[r²SCAN] rhombohedral zirconium silver boride (Zr2AgB3) (R3m, #160): shear strain at peak stress = 4 %, (001)[100] ideal shear strength = 2.5 GPa